Calculated properties

Compound & Symmetry & System & Functional & Result \\
\hline
TaVAl6 & Cmmm, No. 65 & ε_biax = -1% in the (010) plane & r2SCAN & maximum distance from V to its first-shell neighbors 2.805 angstrom; ε_⊥ (normal to the (010) plane) 0.289 % \\
V3Se4 & P-1, No. 2 & ε_[001] = +1.5%, uniaxial & PBEsol & maximum distance from V to its first-shell neighbors 2.813 angstrom; average transverse strain -0.370 % \\
VAg5 & P2/m & at 3 GPa & r2SCAN & maximum distance from V to its first-shell neighbors 2.881 angstrom; volume change -2.668 % \\